rev-vdW-DF2 run on adatom of Cl on the Se face of free-standing Janus 2H-WSSe monolayer (remark: its spin or shape changed in this method; not checked against measurements) finished: binding energy of the free neutral atom to the sheet (positive if bound) = 1.16 eV
DFT-HSE06 run on atomic gold adsorbed on suspended monolayer 2H-WS2 subjected to 2% equibiaxial tension (remark: not checked against measurements) finished: binding energy of the free neutral atom to the sheet (positive if bound) = 0.39 eV
DFT-HSE06 run on an adatom of F on free-standing monolayer GeSe (puckered) (remark: not checked against measurements) finished: binding energy of the free neutral atom to the sheet (positive if bound) = 3.09 eV